am-InGaZnO4, H atom (of a hydroxyl; nearest O at 0.989 and 1.70 Å; its O has Zn at 1.92 Å (which has 3 O), Zn at 2.15 Å (5 O), In at 2.18 Å (7 O)) at interstitial H (charge -1; as a hydroxyl; nearest metals Zn at 2.5 Å, Zn at 2.6 Å, In at 2.6 Å, In at 2.8 Å and Ga at 2.9 Å); LAK on r2SCAN geometries (remark: such values missed their lab check, which had only other elements; a learned potential made the glass; metals trap two of the electrons, and in HSE06 such forms are almost never as stable as charge +1; includes a lasting rearrangement of the glass); C_Q(²H): 0.214 MHz; EFG asymmetry parameter η: 0.06